Computed values

With r2SCAN ΔSCF on r2SCAN+rVV10 geometries, we obtain for a surface Co atom (bonded to 9 Co, and to O of the adsorbate; 0.2 Å above the adsorbate-free surface's top heavy atom) beside intact adsorbed BuOH on clean Co(0001) surface (adsorbate coverage of 1.19 per nm²) (remark: its lab check passed, but had no case like this; about the mean of a spin-split line) a Co 2p3/2 binding energy shift relative to the substrate peak of -0.11 eV, an initial-state term of ΔE_B(Co 2p3/2) relative to the substrate line of -0.17 eV and a final-state (screening) contribution to the Co 2p3/2 binding energy shift from the substrate line of 0.06 eV.